DFT results

AlH2(dmap) adsorbed on Ni(111) (dmap: 1-dimethylamino-2-propoxide) was studied in rev-vdW-DF2 (remark: some starts fell apart, so it may be short-lived), where its minimum adsorbate–surface Al–Ni distance equals 2.30 angstrom, its minimum adsorbate–surface N–Ni distance equals 2.19 angstrom, its minimum adsorbate–surface H–Ni distance equals 1.54 angstrom, its longest C-C bond length in the adsorbate equals 1.54 angstrom, its intra-adsorbate Al–O bond length equals 1.71 angstrom and its intra-adsorbate C–O bond length equals 1.42 angstrom.
Within rev-vdW-DF2, Al(C₂H₅)₃ adsorbed on the Al/Ni-terminated (110) surface of NiAl precovered with 1.2 iPr-amd per nm² (1.64 nm² cell, iPr-amd: N,N'-diisopropylacetamidinate) (remark: the layer rearranges into a higher form than its reference, and a lower one may exist) is found to have a minimum adsorbate–surface Al–Ni distance of 2.48 angstrom, a shortest bond from adsorbate Al to surface Al of 2.81 angstrom, a minimum adsorbate–surface C–Ni distance of 2.11 angstrom, a longest Al-C bond length in the adsorbate of 2.31 angstrom, a carbon–carbon bond length in the adsorbate of 1.53 angstrom and an intra-adsorbate Al–H bond length of 1.98 angstrom.